DFT results

At the r²SCAN+rVV10 level, Sb$_{2}$Te$_{3}$(0001) [R$\bar{3}$m] on a ZnSiN$_{2}$(010) [Pna2$_{1}$] substrate shows a W$_{sep}$ of 0.451 J m-2, a minimum distance across the interface d$_{min}$ of 2.80 Å and an interface dipole Δ of -0.769 eV.

At the r²SCAN+rVV10 level, BiVO$_{4}$(010) [C2/c] on a C(100) [Fd$\bar{3}$m] substrate shows a W$_{sep}$ of 2.59 J m-2, a minimum distance across the interface d$_{min}$ of 1.39 Å and an interface dipole Δ of -0.692 eV.

According to r²SCAN+rVV10, P-3m1 MgI2(0001) on P-3m1 Ge2Sb2Te5(0001), fit 2 has a W$_{sep}$ of 0.187 J m-2, a minimum distance across the interface d$_{min}$ of 3.85 Å and an interface dipole Δ of -0.124 eV.

According to r²SCAN+rVV10 with HSE06 band edges, SrHfO$_{3}$(010) [Pnma] contacted by Mo$_{2}$N(100) [I4$_{1}$/amd], lattice match 3 (remark: this method failed a lab check: a barrier's change between two metals on one substrate) has an electron barrier height of 1.93 eV and a hole barrier height of 3.81 eV.

At the r²SCAN+rVV10 level, ThNi$_{2}$(0001) [P6/mmm] on a CaO(100) [Fm$\bar{3}$m] substrate shows a minimum distance across the interface d$_{min}$ of 1.90 Å and an interface dipole Δ of 2.52 eV.

At the r²SCAN+rVV10 with HSE06 band edges level, GaF3(10-14) [R-3c]/BaSnF6(01-12) [R-3] shows a VBO (GaF$_{3}$ − BaSnF$_{6}$) of -0.479 eV and a CBO (GaF$_{3}$ − BaSnF$_{6}$) of -0.468 eV.

At the r²SCAN+rVV10 with HSE06 band edges level, a film of KCl(100) [Fm$\bar{3}$m] on CuAlS$_{2}$(110) [I$\bar{4}$2d] shows a VBO (KCl − CuAlS$_{2}$) of -2.80 eV and a CBO (KCl − CuAlS$_{2}$) of 0.661 eV.

According to PBEsol, ErOs(110) surface (Pm$\bar{3}$m, No. 221) has a surface energy of 1.37 J m-2.

According to r²SCAN+rVV10 with HSE06 band edges, P-3m1 La2O2S(01-11) on Pnma YCuS2(100) has a VBO (La$_{2}$O$_{2}$S − YCuS$_{2}$) of -1.25 eV and a CBO (La$_{2}$O$_{2}$S − YCuS$_{2}$) of 0.178 eV.

According to r²SCAN+rVV10, NiS(11$\bar{2}$0) [R3m] on a Li$_{2}$Te(110) [Fm$\bar{3}$m] substrate, lattice match 2 (remark: this method failed a lab check: work of separation) has a W$_{sep}$ of 0.544 J m-2.

At the r²SCAN+rVV10 with HSE06 band edges level, a film of PtS$_{2}$(0001) [P$\bar{3}$m1] on MgO(100) [Fm$\bar{3}$m] shows a VBO (PtS$_{2}$ − MgO) of 0.579 eV and a CBO (PtS$_{2}$ − MgO) of -4.91 eV.

According to r2SCAN, NbW$_{9}$(215) surface (P4/mmm, No. 123) has a work function φ of 4.22 eV.

At the r²SCAN+rVV10 with HSE06 band edges level, LiF(100) [Fm$\bar{3}$m] contacted by HoHg(100) [Pm$\bar{3}$m] (remark: this method failed a lab check: a barrier's change between two metals on one substrate; 4f levels left out) shows an electron barrier height of 3.57 eV and a hole barrier height of 8.28 eV.

According to r²SCAN+rVV10, NaCl(110) [Fm$\bar{3}$m] on a LaRhO$_{3}$(001) [Pnma] substrate, lattice match 2 has a W$_{sep}$ of 1.07 J m-2, a minimum distance across the interface d$_{min}$ of 2.11 Å and an interface dipole Δ of -1.48 eV.

At the r²SCAN+rVV10 level, BN(0001) [P6$_{3}$/mmc] on a SrGeTeO$_{6}$(11$\bar{2}$2) [P312] substrate, lattice match 2 shows a W$_{sep}$ of 0.269 J m-2, a minimum distance across the interface d$_{min}$ of 2.47 Å and an interface dipole Δ of -0.243 eV.

At the r²SCAN+rVV10 with HSE06 band edges level, a film of ZrO$_{2}$(101) [P4$_{2}$/nmc] on Tm$_{2}$O$_{2}$S(0001) [P$\bar{3}$m1] (remark: 4f levels left out) shows a VBO (ZrO$_{2}$ − Tm$_{2}$O$_{2}$S) of -1.18 eV and a CBO (ZrO$_{2}$ − Tm$_{2}$O$_{2}$S) of 0.385 eV.

At the r2SCAN level, CoHf$_{6}$Sb$_{2}$ (P$\bar{6}$2m, No. 189) shows a ρ of 12.42 g/cm3, a formation energy with respect to competing phases of -48 meV/atom, an atomization energy per atom of 5.84 eV atom⁻¹ and a density of states at the Fermi energy of 0.54 per eV per atom.

According to r²SCAN+rVV10, Hf$_{2}$Si(001) [I4/mcm] on a CaO(100) [Fm$\bar{3}$m] substrate (remark: this method failed a lab check: work of separation) has a W$_{sep}$ of 1.27 J m-2.

At the r²SCAN+rVV10 level, the N-terminated tungsten carbide-structured TaN(0001)–Ru(0001) interface shows a W$_{sep}$ of 3.74 J m-2, a work of adhesion (lesser of the work of separation and twice the metal surface energy) of 3.74 J m-2, a wetting angle θ of 81.1 degrees and an interfacial separation of 1.70 Å.

At the r²SCAN+rVV10 level, Pt(111) [Fm$\bar{3}$m] on a PbBr$_{2}$(001) [Pnma] substrate (remark: this method failed a lab check: work of separation) shows a W$_{sep}$ of 0.852 J m-2.

According to HSE06 + SOC, the junction between In$_{0.6875}$Ga$_{0.3125}$As and In$_{0.75}$Al$_{0.25}$As$_{0.75}$Sb$_{0.25}$, (001) orientation, at the in-plane lattice constant of In$_{0.75}$Al$_{0.25}$As has a CBO (In$_{0.75}$Al$_{0.25}$As$_{0.75}$Sb$_{0.25}$ − In$_{0.6875}$Ga$_{0.3125}$As) of 0.353 eV, a VBO (In$_{0.6875}$Ga$_{0.3125}$As − In$_{0.75}$Al$_{0.25}$As$_{0.75}$Sb$_{0.25}$) of -0.185 eV, a calculated band gap E$_{g}$ of In$_{0.6875}$Ga$_{0.3125}$As of 0.405 eV and a calculated band gap E$_{g}$ of In$_{0.75}$Al$_{0.25}$As$_{0.75}$Sb$_{0.25}$ of 0.572 eV.

At the r²SCAN+rVV10 with HSE06 band edges level, F-43m GaSb(110) on Fm-3m RbI(110) shows a VBO (GaSb − RbI) of 2.60 eV and a CBO (GaSb − RbI) of -1.39 eV.

At the r²SCAN+rVV10 with HSE06 band edges level, AlInP$_{2}$(001) [P$\bar{4}$m2] [zincblende (100)] contacted by LaRh(010) [Cmcm] (remark: this method failed a lab check: a barrier's change between two metals on one substrate) shows an electron barrier height of 0.937 eV and a hole barrier height of 1.25 eV.

At the r²SCAN+rVV10 with HSE06 band edges level, ZnTe(110) [F$\bar{4}$3m] contacted by YB$_{12}$(110) [Fm$\bar{3}$m] (remark: this method failed a lab check: a barrier's change between two metals on one substrate) shows an electron barrier height of 1.15 eV and a hole barrier height of 0.886 eV.

At the r²SCAN+rVV10 level, RuO$_{2}$(110) [P4$_{2}$/mnm] on a CuI(110) [F$\bar{4}$3m] substrate (remark: this method failed a lab check: work of separation) shows a W$_{sep}$ of 0.540 J m-2.

According to r²SCAN+rVV10, Mg(0001) [P6$_{3}$/mmc] on a Bi(0001) [R$\bar{3}$m] substrate has a W$_{sep}$ of 0.603 J m-2, a minimum distance across the interface d$_{min}$ of 2.95 Å and a contact potential difference (CPD) of -0.247 eV.

According to r2SCAN, Ni$_{2}$Ta$_{3}$Th (P6/mmm, No. 191) has an atomic volume of 19.0 A^3/atom.

At the r2SCAN level, Ta$_{3}$Ti (Immm, No. 71) (remark: the magnetic order is undecided) shows a maximum local moment m$_{max}$ of 0.47 μ_B, a spontaneous magnetization of 0.00 T, an absolute spin polarisation at the Fermi level of 0.00 % and a FM stabilisation energy against the most favourable competing order of -4 meV per magnetic atom.

At the r²SCAN+rVV10 with HSE06 band edges level, a film of RbCaF$_{3}$(100) [Pm$\bar{3}$m] on Ca$_{4}$P$_{2}$O(001) [I4/mmm] shows a VBO (RbCaF$_{3}$ − Ca$_{4}$P$_{2}$O) of -6.09 eV and a CBO (RbCaF$_{3}$ − Ca$_{4}$P$_{2}$O) of 0.590 eV.

At the r²SCAN+rVV10 level, Fe$_{3}$Al$_{2}$Si$_{4}$(010) [Cmcm] on a MoO$_{2}$(010) [P2$_{1}$/c] substrate shows a W$_{sep}$ of 2.24 J m-2, a minimum distance across the interface d$_{min}$ of 1.67 Å and a contact potential difference (CPD) of -0.953 eV.

According to r²SCAN+rVV10, a vertical ZrNBr/phosphorene heterostructure of monolayers has an E$_{bind}$ of 15.4 meV/Å^2, an interlayer spacing of 3.51 Å and an interface dipole Δ of -0.0876 eV.

At the r²SCAN+rVV10 with HSE06 band edges level, the La$_{2}$SiO$_{5}$($\bar{1}$01)–V(110) interface shows an electron barrier height of 1.97 eV.